hydroxylated (101) face of α-cristobalite SiO$_2$ with 4.9 OH nm⁻² present as single silanols, gain peak (mostly the O-H stretch of hydrogen-bonded OH bonded to Si; the higher in wavenumber of 2 such) in the infrared difference spectrum (after less before, reacting groups only, field normal to the surface, 20 cm-1 line width) of the step O-H* + Hf(OiPr)4 → O-Hf(OiPr)3* + iPrOH, 1.6 nm² cell
functional: r2SCAN+rVV10
remark: not checked against measurements; the product may have lower forms
ΔI$_{IR}$ gained per cell (equal-height single line): 200 km/mol